DFT results

## near-interfacial O_i defect in an a-Al2O3/a-InGaZn4O7 stack, in the amorphous InGaZn4O7 layer, 0.6 Å away from interface 2, 0 state bound to 1 In + 1 O + 1 Zn, -2 state to 1 Al + 2 In + 1 Zn
HISS results
remark: one site in one model; a metastable level in HSE06; not converged with the cell's size; the same calculation in HSE06 missed its lab check
-1/-2 trap level above the valence band edge of amorphous InGaZn4O7: 1.91 eV